{"compound": "cubic Ru2ScTa", "space_group": "Fm-3m", "method": "PBEsol", "net magnetic moment [μB/atom]": 0.00}